DFT results

N_O defect near the interface between amorphous Al2O3 and the amorphous InGaZn4O7 beneath it, site with 1 Ga, 1 In and 2 Zn neighbors in amorphous InGaZn4O7, 6.4 Å away from interface 1 | HISS (remark: one site in one model; a metastable level in HSE06; includes a wider rearrangement of the stack; the same calculation in HSE06 missed its lab check) | (+2/-1) charge transition level above the VBM of amorphous InGaZn4O7 1.96 eV